zinc silicon nitride (ZnSiN2) [P3m1] (under uniaxial strain of +0.75% in the [11-20] direction) was studied in r²SCAN, where its a equals 3.044 Å, its cell parameter along the c axis equals 5.215 Å, its density equals 4.795 g/cm3, its mean NN distance equals 1.776 Å, its shortest bond length from Si to its first coordination sphere equals 1.645 Å and its maximum distance from Si to its first-shell neighbors equals 1.645 Å. Within LDA, Ga4P3As [P3m1] is found to have a calculated band-gap energy of 0.9 eV. When GaP0.75As0.25 (alloy, F-43m) is measured, the band gap is 2.12 eV (300 K, indirect, single-crystal epitaxial film, optical measurement). YMn2SnSi [Cmcm] was studied in PBEsol, where its formation energy from the elements equals -0.4 eV atom⁻¹. Sr2Pd3 [Immm] was studied in MACE-MPA-0 (machine-learned potential), where its bulk elastic modulus equals 54 GPa.